Simulation summary

Calculations on TlCaB5O10 (P21/c) with DFT (r2SCAN) yield a magnetization M of 0.0 μ_B/atom. With an optimally tuned hybrid, we obtain for rock-salt CaO (Fm-3m) a calculated electronic band gap of 6.4 eV. In the lab, it shows a band gap of 7.09 eV (rock-salt).